compound, symmetry, method, result
orthorhombic ordered Hf₀.₅Ti₀.₅Si₂, "Amm2, no. 38", DFT-r2SCAN, unscreened plasma energy of free electrons 2.91 eV; least unscreened plasma energy over polarisations 1.99 eV; lowest plasmon 19.02 eV; sunlight absorbed by an opaque piece 46 %; daylight through a 10 nm film 18 %; width of hyperbolic range 0.00 eV
Hf4Mn, I4/m, DFT-r2SCAN, unscreened plasma energy of free electrons 3.27 eV; least unscreened plasma energy over polarisations 2.76 eV; lowest plasmon 17.58 eV; sunlight absorbed by an opaque piece 44 %; daylight through a 10 nm film 21 %; width of hyperbolic range 0.00 eV
rhombohedral LaRh₂Ir, "R3̄m, no. 166", DFT-r2SCAN, unscreened plasma energy of free electrons 3.17 eV; least unscreened plasma energy over polarisations 3.03 eV; lowest plasmon 10.28 eV; plasmonic quality −ε1/ε2 at 633 nm 0.31; sunlight absorbed by an opaque piece 35 %; daylight through a 10 nm film 17 %
tetragonal CaNi₉Si₂, "I4₁/amd, no. 141", DFT-r2SCAN, unscreened plasma energy of free electrons 3.03 eV; least unscreened plasma energy over polarisations 2.84 eV; lowest plasmon 15.57 eV; plasmonic quality −ε1/ε2 at 633 nm 0.35; sunlight absorbed by an opaque piece 34 %; daylight through a 10 nm film 21 %
orthorhombic NiIn₃, "Cmcm, no. 63", DFT-r2SCAN, unscreened plasma energy of free electrons 5.69 eV; least unscreened plasma energy over polarisations 5.24 eV; lowest plasmon 12.20 eV; plasmonic quality −ε1/ε2 at 633 nm 0.42; sunlight absorbed by an opaque piece 29 %; daylight through a 10 nm film 14 %
orthorhombic Sr₃Sc₂In₉, "Immm, no. 71", DFT-r2SCAN, unscreened plasma energy of free electrons 2.78 eV; least unscreened plasma energy over polarisations 2.63 eV; lowest plasmon 11.34 eV; sunlight absorbed by an opaque piece 43 %; daylight through a 10 nm film 21 %; width of hyperbolic range 0.00 eV
orthorhombic Ta₆Mo₅Si, "Immm, no. 71", DFT-r2SCAN, unscreened plasma energy of free electrons 4.07 eV; least unscreened plasma energy over polarisations 3.73 eV; lowest plasmon 15.87 eV; sunlight absorbed by an opaque piece 39 %; daylight through a 10 nm film 16 %; width of hyperbolic range 0.00 eV
tetragonal La₂RhGa₁₀, "I4/mmm, no. 139", DFT-r2SCAN, unscreened plasma energy of free electrons 3.61 eV; least unscreened plasma energy over polarisations 2.67 eV; lowest plasmon 13.90 eV; plasmonic quality −ε1/ε2 at 633 nm 0.12; sunlight absorbed by an opaque piece 37 %; daylight through a 10 nm film 16 %
YMg4Pd15, P4/mmm, DFT-r2SCAN, unscreened plasma energy of free electrons 4.51 eV; least unscreened plasma energy over polarisations 4.02 eV; plasmonic quality −ε1/ε2 at 633 nm 0.12; sunlight absorbed by an opaque piece 37 %; daylight through a 10 nm film 26 %; width of hyperbolic range 0.00 eV
tetragonal Hf₂ZnIn, "P4/mmm, no. 123", DFT-r2SCAN, unscreened plasma energy of free electrons 4.16 eV; least unscreened plasma energy over polarisations 2.97 eV; lowest plasmon 14.31 eV; plasmonic quality −ε1/ε2 at 633 nm 0.01; sunlight absorbed by an opaque piece 44 %; daylight through a 10 nm film 31 %
orthorhombic CaAg₂Ga, "Pnma, no. 62", DFT-r2SCAN, unscreened plasma energy of free electrons 2.92 eV; least unscreened plasma energy over polarisations 2.17 eV; lowest plasmon 9.53 eV; plasmonic quality −ε1/ε2 at 633 nm 0.29; sunlight absorbed by an opaque piece 36 %; daylight through a 10 nm film 23 %
orthorhombic Ag₅Zn₂Sn, "Immm, no. 71", DFT-r2SCAN, unscreened plasma energy of free electrons 7.30 eV; least unscreened plasma energy over polarisations 6.74 eV; lowest plasmon 8.45 eV; plasmonic quality −ε1/ε2 at 633 nm 1.3; sunlight absorbed by an opaque piece 19 %; daylight through a 10 nm film 24 %
Pd3Cu3In2, Pmmm, DFT-r2SCAN, unscreened plasma energy of free electrons 5.70 eV; least unscreened plasma energy over polarisations 4.70 eV; plasmonic quality −ε1/ε2 at 633 nm 0.63; sunlight absorbed by an opaque piece 31 %; daylight through a 10 nm film 31 %; width of hyperbolic range 0.00 eV
YAu6Zn6, P6/mmm, DFT-r2SCAN, unscreened plasma energy of free electrons 4.83 eV; least unscreened plasma energy over polarisations 4.48 eV; lowest plasmon 11.49 eV; plasmonic quality −ε1/ε2 at 633 nm 0.79; sunlight absorbed by an opaque piece 28 %; daylight through a 10 nm film 21 %
tetragonal Ca₂MgPt₃Ga₄, "P4̄m2, no. 115", DFT-r2SCAN, unscreened plasma energy of free electrons 5.03 eV; least unscreened plasma energy over polarisations 3.39 eV; lowest plasmon 13.59 eV; plasmonic quality −ε1/ε2 at 633 nm 1.0; sunlight absorbed by an opaque piece 30 %; daylight through a 10 nm film 38 %
tetragonal Pd₂PtAl₃, "P4/mmm, no. 123", DFT-r2SCAN, unscreened plasma energy of free electrons 7.55 eV; least unscreened plasma energy over polarisations 6.91 eV; lowest plasmon 19.08 eV; plasmonic quality −ε1/ε2 at 633 nm 2.9; sunlight absorbed by an opaque piece 27 %; daylight through a 10 nm film 67 %
monoclinic MgCoSn₃, "C2/m, no. 12", DFT-r2SCAN, unscreened plasma energy of free electrons 3.05 eV; least unscreened plasma energy over polarisations 2.67 eV; lowest plasmon 13.94 eV; sunlight absorbed by an opaque piece 39 %; daylight through a 10 nm film 13 %; width of hyperbolic range 0.00 eV
monoclinic Zr₄Rh₃Ge, "Pm, no. 6", DFT-r2SCAN, unscreened plasma energy of free electrons 2.04 eV; least unscreened plasma energy over polarisations 1.83 eV; lowest plasmon 15.25 eV; sunlight absorbed by an opaque piece 42 %; daylight through a 10 nm film 20 %; width of hyperbolic range 0.00 eV
LaPt2Al2, P4/nmm, DFT-r2SCAN, unscreened plasma energy of free electrons 4.62 eV; least unscreened plasma energy over polarisations 2.77 eV; lowest plasmon 13.84 eV; plasmonic quality −ε1/ε2 at 633 nm 0.62; sunlight absorbed by an opaque piece 37 %; daylight through a 10 nm film 37 %
LaPd9Sn2, P4/mmm, DFT-r2SCAN, unscreened plasma energy of free electrons 2.83 eV; least unscreened plasma energy over polarisations 2.38 eV; lowest plasmon 20.92 eV; plasmonic quality −ε1/ε2 at 633 nm 0.06; sunlight absorbed by an opaque piece 41 %; daylight through a 10 nm film 18 %
orthorhombic CrNiRuRh, "Pmmm, no. 47", DFT-r2SCAN, unscreened plasma energy of free electrons 4.98 eV; least unscreened plasma energy over polarisations 4.65 eV; lowest plasmon 9.31 eV; plasmonic quality −ε1/ε2 at 633 nm 0.04; sunlight absorbed by an opaque piece 32 %; daylight through a 10 nm film 8 %
orthorhombic CaMg₆Al, "Amm2, no. 38", DFT-r2SCAN, unscreened plasma energy of free electrons 5.01 eV; least unscreened plasma energy over polarisations 4.67 eV; lowest plasmon 11.12 eV; plasmonic quality −ε1/ε2 at 633 nm 2.1; sunlight absorbed by an opaque piece 16 %; daylight through a 10 nm film 27 %
monoclinic Rh₂IrZn, "Cm, no. 8", DFT-r2SCAN, unscreened plasma energy of free electrons 5.44 eV; least unscreened plasma energy over polarisations 3.37 eV; plasmonic quality −ε1/ε2 at 633 nm 0.60; sunlight absorbed by an opaque piece 27 %; daylight through a 10 nm film 14 %; width of hyperbolic range 0.00 eV
Ca2MgAu2In3, Cm, DFT-r2SCAN, unscreened plasma energy of free electrons 4.32 eV; least unscreened plasma energy over polarisations 4.07 eV; lowest plasmon 11.31 eV; plasmonic quality −ε1/ε2 at 633 nm 0.00; sunlight absorbed by an opaque piece 39 %; daylight through a 10 nm film 19 %